First-principles data

formula	case	functional	remark	result
TiF3* on N/Ti-terminated TiN(100)	-	rev-vdW-DF2	-	shortest bond from adsorbate Ti to surface N 1.93 Å; shortest bond from adsorbate Ti to surface Ti 2.62 Å; shortest bond from adsorbate F to surface Ti 2.21 Å; longest Ti-F bond length within the adsorbate 1.90 Å
TiI4 adsorbed on bare cubic TaN(100), distorted	coverage 0.65 per nm², intact	rev-vdW-DF2	distant slab atoms move, so it may depend on the cell's size; the thin slab distorts; the surface is metastable, as it has a lower form	shortest bond from adsorbate Ti to surface N 1.98 Å